Simulation summary

* hydroxylated α-cristobalite SiO₂(101) with 4.9 single silanols per nm², reaction O-H* + P(NMe2)3 → O-P(NMe2)2* + HNMe2 (first ligand exchange), A = 1.63 nm² per surface cell: HSE06-D3(BJ)//r2SCAN+rVV10 (remark: not checked against measurements) reactant adsorption energy (negative if bound) -1.01 eV, overall reaction energy, from separated reactants to separated products -1.01 eV, energy change from the separated reactants to the separated products, at the energetically preferred site found -1.11 eV, ΔE_rxn from the separated reactants to the adsorbed products, prior to desorption -1.19 eV, product desorption energy 0.18 eV
* Si(100)-2×1 covered by NH₂ and H (one each per dimer), same-side NH₂ arrangement along the dimer row, reaction N-H* + HfCl4 → N-HfCl3* + HCl (first ligand exchange), A = 1.18 nm² per surface cell: HSE06-D3(BJ)//r2SCAN+rVV10 (remark: not checked against measurements) reactant adsorption energy (negative if bound) -1.98 eV, overall reaction energy, from separated reactants to separated products 0.28 eV, energy change from the separated reactants to the separated products, at the energetically preferred site found -0.28 eV, ΔE_rxn from the separated reactants to the adsorbed products, prior to desorption -0.91 eV, product desorption energy 1.19 eV